compound; case; functional; disordering temperature by a learned potential's cluster expansion [K]; temperature of full disorder by a learned potential's cluster expansion [K]; share of antisites at 1000 K by a learned potential's cluster expansion [%]; ordering energy by a learned potential's cluster expansion [meV per atom]
wolframite-type ScTaO4; pair: Sc Ta; PET-MAD, in a cluster expansion on structures that the potential relaxed and DFT didn't; 1770; 1990; 0.1; 47